First-principles data

We ran r²SCAN on SrSn (space group Cmcm) and found that its formation energy is -0.80 eV atom⁻¹.
When NiPtCuGa (space group P4/nmm) is calculated with phonons alone in r2SCAN, at 300 K, the electronic mean free path ℓ at room temperature calculated with r²SCAN is 23.1 nm.